* HgZn₂S₃(11-20) [#156], 9.7 Å film: DFT-LDA ionization energy 5.9 eV